Computed values

We ran r²SCAN on monoclinic RuSbS in P2_1/c and found that its elastic constant (C44) is 86.1 GPa, its elastic constant (C55) is 85.9 GPa, its elastic constant (C66) is 106 GPa, its elastic constant (C15) is 16.8 GPa, its elastic constant (C25) is -17.6 GPa and its elastic constant (C35) is -8.3 GPa. We ran r²SCAN on orthorhombic Mn2FeAl intermetallic in Pmmm and found that its elastic constant (C11) is 153 GPa, its elastic constant (C12) is 67.7 GPa, its elastic constant (C13) is 94.1 GPa, its elastic constant (C22) is 160 GPa, its elastic constant (C23) is 65.7 GPa and its elastic constant (C33) is 112 GPa. When monoclinic palladium silver telluride (Pd4AgTe) in P2_1/m is calculated with r²SCAN, the elastic constant (C11) is 176 GPa, the elastic constant (C12) is 90.9 GPa, the elastic constant (C13) is 96.9 GPa, the elastic constant (C22) is 213 GPa, the elastic constant (C23) is 88.2 GPa and the elastic constant (C33) is 122 GPa. When monoclinic C6H10O5 in C2 is calculated with r2SCAN+rVV10, the elastic constant (C46) is 0.0 GPa. When Zn2BrCl3 in Pmm2 is calculated with r2SCAN+rVV10, the elastic constant (C44) is 11.0 GPa, the elastic constant (C55) is 10.4 GPa and the elastic constant (C66) is 4.3 GPa. We ran r²SCAN on orthorhombic La2FeCo3 intermetallic in Cmcm and found that its elastic constant (C44) is 22.0 GPa, its elastic constant (C55) is 18.4 GPa and its elastic constant (C66) is 25.5 GPa. We ran r²SCAN on orthorhombic manganese bismuth antimonide (Mn4BiSb3) in Pmm2 and found that its elastic constant (C44) is 44.9 GPa, its elastic constant (C55) is 25.7 GPa and its elastic constant (C66) is 45.0 GPa. We ran r²SCAN on monoclinic lanthanum chromium oxide (La2CrO6) in C2/c and found that its elastic constant (C44) is 64.7 GPa, its elastic constant (C55) is 38.9 GPa, its elastic constant (C66) is 32.3 GPa, its elastic constant (C15) is -13.2 GPa, its elastic constant (C25) is 7.9 GPa and its elastic constant (C35) is 7.9 GPa. When triclinic bismuth gold chloride (BiAuCl6) in P-1 is calculated with r2SCAN+rVV10, the elastic constant (C11) is 19.3 GPa, the elastic constant (C12) is 19.8 GPa, the elastic constant (C13) is 7.6 GPa, the elastic constant (C22) is 64.0 GPa, the elastic constant (C23) is 14.6 GPa and the elastic constant (C33) is 35.6 GPa. When orthorhombic SrPd intermetallic in Cmcm is calculated with r²SCAN, the elastic constant (C44) is 29.1 GPa, the elastic constant (C55) is 24.0 GPa and the elastic constant (C66) is 21.2 GPa. We ran r²SCAN on tetragonal SrPdIn3 intermetallic in I4mm and found that its elastic constant (C11) is 84.1 GPa, its elastic constant (C12) is 29.1 GPa, its elastic constant (C13) is 53.7 GPa, its elastic constant (C33) is 82.7 GPa, its elastic constant (C44) is 21.9 GPa and its elastic constant (C66) is 21.6 GPa. When tetragonal BaMg2AuZn intermetallic in I4mm is calculated with r²SCAN, the elastic constant (C11) is 56.6 GPa, the elastic constant (C12) is 32.2 GPa, the elastic constant (C13) is 35.7 GPa, the elastic constant (C33) is 60.3 GPa, the elastic constant (C44) is 21.8 GPa and the elastic constant (C66) is 10.3 GPa. We ran r²SCAN on monoclinic K2Ru(NO)(NO2)2Cl3 in P2_1/m and found that its elastic constant (C46) is -4.9 GPa. We ran r2SCAN+rVV10 on MnGe2Te4 in R-3m and found that its elastic constant (C11) is 85.6 GPa, its elastic constant (C12) is 25.4 GPa, its elastic constant (C13) is 17.1 GPa, its elastic constant (C33) is 43.7 GPa, its elastic constant (C44) is 12.3 GPa and its elastic constant (C14) is -1.2 GPa. We ran r²SCAN on monoclinic Sr3Ag2In4 intermetallic in C2/m and found that its elastic constant (C44) is 29.5 GPa, its elastic constant (C55) is 23.3 GPa, its elastic constant (C66) is 26.2 GPa, its elastic constant (C15) is -6.7 GPa, its elastic constant (C25) is -4.7 GPa and its elastic constant (C35) is -11.4 GPa. When HgZn2Te3 in Cc is calculated with r2SCAN+rVV10, the elastic constant (C11) is 82.0 GPa, the elastic constant (C12) is 35.7 GPa, the elastic constant (C13) is 30.1 GPa, the elastic constant (C22) is 82.6 GPa, the elastic constant (C23) is 29.7 GPa and the elastic constant (C33) is 86.6 GPa. When PtSnSb in P2/m is calculated with r²SCAN, the elastic constant (C11) is 121 GPa, the elastic constant (C12) is 82.2 GPa, the elastic constant (C13) is 97.4 GPa, the elastic constant (C22) is 114 GPa, the elastic constant (C23) is 81.5 GPa and the elastic constant (C33) is 187 GPa. We ran r²SCAN on rhombohedral PtCuZn6 intermetallic in R-3m (remark: elastically unstable) and found that its elastic constant (C11) is 210 GPa, its elastic constant (C12) is 104 GPa, its elastic constant (C13) is 75.5 GPa, its elastic constant (C33) is 246 GPa, its elastic constant (C44) is 23.8 GPa and its elastic constant (C14) is -40.6 GPa. When orthorhombic barium copper indium selenide (BaCuInSe3) in Cmcm is calculated with r2SCAN+rVV10, the elastic constant (C44) is 16.9 GPa, the elastic constant (C55) is 22.2 GPa and the elastic constant (C66) is 26.2 GPa. When triclinic C11H13FN2O5 in P-1 is calculated with r2SCAN+rVV10, the elastic constant (C24) is 1.5 GPa, the elastic constant (C25) is 4.0 GPa, the elastic constant (C26) is 2.3 GPa, the elastic constant (C34) is -6.0 GPa, the elastic constant (C35) is -0.4 GPa and the elastic constant (C36) is -0.3 GPa. When rhombohedral lanthanum bismuth arsenide (La5BiAs4) in R-3m is calculated with r2SCAN+rVV10, the elastic constant (C11) is 115 GPa, the elastic constant (C12) is 35.9 GPa, the elastic constant (C13) is 49.3 GPa, the elastic constant (C33) is 106 GPa, the elastic constant (C44) is 55.0 GPa and the elastic constant (C14) is 18.3 GPa. When monoclinic chromium rhodium phosphide (Cr3RhP4) in Pm is calculated with r²SCAN, the elastic constant (C44) is 69.5 GPa, the elastic constant (C55) is 123 GPa, the elastic constant (C66) is 106 GPa, the elastic constant (C15) is 9.9 GPa, the elastic constant (C25) is 1.4 GPa and the elastic constant (C35) is 2.0 GPa. When trigonal LaScPd2Zn2 intermetallic in P-3m1 is calculated with r²SCAN, the elastic constant (C11) is 140 GPa, the elastic constant (C12) is 103 GPa, the elastic constant (C13) is 59.9 GPa, the elastic constant (C33) is 94.8 GPa, the elastic constant (C44) is 15.2 GPa and the elastic constant (C14) is 1.1 GPa. We ran r2SCAN+U on monoclinic vanadium oxide (VO2) in C2/c and found that its elastic constant (C11) is 159 GPa, its elastic constant (C12) is 89.8 GPa, its elastic constant (C13) is 53.5 GPa, its elastic constant (C22) is 280 GPa, its elastic constant (C23) is 105 GPa and its elastic constant (C33) is 241 GPa. When monoclinic Sb2AsSe in Cm is calculated with r2SCAN+rVV10, the elastic constant (C44) is 43.4 GPa, the elastic constant (C55) is 7.6 GPa, the elastic constant (C66) is 8.6 GPa, the elastic constant (C15) is 10.9 GPa, the elastic constant (C25) is -4.1 GPa and the elastic constant (C35) is -4.0 GPa. When monoclinic Y3Zn4Sn2 intermetallic in C2/m is calculated with r²SCAN, the elastic constant (C44) is 48.1 GPa, the elastic constant (C55) is 38.0 GPa, the elastic constant (C66) is 62.0 GPa, the elastic constant (C15) is -19.1 GPa, the elastic constant (C25) is 2.5 GPa and the elastic constant (C35) is -14.4 GPa. When cubic La4Rh3 intermetallic in I-43d is calculated with r²SCAN, the elastic constant (C11) is 93.6 GPa, the elastic constant (C12) is 44.4 GPa and the elastic constant (C44) is 13.6 GPa. We ran r²SCAN on tetragonal Sc5Ni4Au intermetallic in P4/mmm and found that its elastic constant (C11) is 173 GPa, its elastic constant (C12) is 83.4 GPa, its elastic constant (C13) is 93.5 GPa, its elastic constant (C33) is 163 GPa, its elastic constant (C44) is 46.7 GPa and its elastic constant (C66) is 47.2 GPa. We ran r²SCAN on Ba4AgAu3 in Pm and found that its elastic constant (C11) is 44.0 GPa, its elastic constant (C12) is 27.0 GPa, its elastic constant (C13) is 17.6 GPa, its elastic constant (C22) is 47.4 GPa, its elastic constant (C23) is 29.5 GPa and its elastic constant (C33) is 44.9 GPa. When orthorhombic lanthanum gold nitride (La2AuN) in Cmcm is calculated with r²SCAN, the elastic constant (C11) is 112 GPa, the elastic constant (C12) is 58.4 GPa, the elastic constant (C13) is 57.1 GPa, the elastic constant (C22) is 159 GPa, the elastic constant (C23) is 66.2 GPa and the elastic constant (C33) is 146 GPa. We ran r2SCAN+U on monoclinic hafnium vanadium oxide (HfV3O9) in Cc and found that its elastic constant (C46) is 0.7 GPa. When monoclinic strontium zirconium vanadium oxide (SrZrV2O8) in C2/m is calculated with r²SCAN, the elastic constant (C44) is 45.8 GPa, the elastic constant (C55) is 29.8 GPa, the elastic constant (C66) is 26.1 GPa, the elastic constant (C15) is -20.4 GPa, the elastic constant (C25) is -11.4 GPa and the elastic constant (C35) is -2.8 GPa.